r2SCAN+rVV10 run on calcium metaniobate (Fm-3m, #225) finished: mass density = 4.41 g/cm3, ΔE vs. competing phases = 150 meV/atom, cohesive energy (E_coh) = 6.67 eV per atom [experiment: CaNb2O6 (Pbcn): density 4.72 g/cm³]